Computed values

HSE06 run on RbCaScS3 (space group P21/m, #11) finished: calculated band gap = 2.80 eV